Calculated properties

P42/nmc-phase HfO2 whose cation sites are 12.5% Cr and whose O sites are 3.12% vacant, the vacancies compensating the dopant, zero pressure, one Hf28Cr4O62 SQS by r2SCAN (remark: not checked against measurements; the tetragonal cell is distorted, and is tetragonal only on average) → shortest edge of the pseudocubic cell 5.038 Å, middle edge of the pseudocubic cell 5.077 Å, longest edge of the pseudocubic cell 5.127 Å
V(OH)3(g) dissociating to V(OH)2(g) and OH(g) by B2GP-PLYP-D3(BJ)//ωB97X-D3(BJ) (remark: not checked against measurements) → bond dissociation energy at 0 K 3.85 eV
aqueous ligand substitution [TaO(OH)4(H2O)]⁻ + HF → [TaF(OH)5]⁻ + H2O by ωB97M-V/C-PCM//B3LYP-D4 with no outer waters (remark: not checked against measurements, and ωB97M-V/SMD's mean absolute error on binding constants is 8.1 log units) → log10 of the equilibrium constant at 25 °C 13.6
reaction Ru(CH2CHCHCH2)(PhEt)* → Ru(cyclo[C(CHCH3)CHCHCHCHCH])(CH2CHCHCH2)* + H* on Ru(0001) precovered with 1.3 PhEt per nm², 1.59 nm² cell, PhEt: ethylbenzene by harmonic transition-state theory on RPBE//rev-vdW-DF2 (remark: may be too fast, as any rise to the separated fragments isn't counted; the reactant is unbound in this method, so this means little) → log10 of the forward rate constant in s⁻¹ (200 °C) 6.5, log10 of the forward rate constant in s⁻¹ (300 °C) 7.6, log10 of the forward rate constant in s⁻¹ (400 °C) 8.4
bare (1-102) surface of α-Al2O3, surface O atom (bonded to 3 Al; level with the surface's top heavy atom; one of 10 alike) by r²SCAN+rVV10 → shortest bond length O-Al 1.77 Å, longest bond length O-Al 1.93 Å
the aqueous cleavage of the Y-O bond of Y(OH)2(H2O)-OY(OH)2(H2O) (a cluster model of Y2O3) by acid hydrolysis with H3O⁺, 3 further explicit waters, etchant at 1 mol/L, hydrolysis by LC-ωPBE-D3(BJ)/SMD//B3LYP-D4 (remark: this method missed its lab check; includes the metal's uptake of water; the metal may hold too few waters; forms with a further bridge, which can be much lower, were left out) → Gibbs energy of the reactant complex relative to the separated reactants (25 °C) -114.8 kJ/mol, Gibbs energy of the transition state relative to the separated reactants (Y-O breaks, 25 °C) -62.1 kJ/mol, Gibbs energy of the product complex relative to the separated reactants (25 °C) -78.4 kJ/mol
a parallel bilayer of PtS2 on H-MoTe2 sliding from AbA BcA to AbA CaB stacking, sites lettered from the bottom, anions in capitals, strained to a common lattice by LDA (remark: not checked against measurements; the LDA lacks long-range dispersion) → interlayer binding energy (in AbA BcA stacking) 16.58 meV/Å²
complexation equilibrium [Co(NO3)(H2O)5]⁺ + NO3⁻ ⇄ [Co(NO3)2(H2O)3] + 2 H2O in water, ligand, in any protonation state: nitrate by ωB97M-V/C-PCM//B3LYP-D4 with no outer waters (remark: the same calculation in ωB97M-V/SMD missed its lab check) → log10 of the binding constant at 25 °C 2.8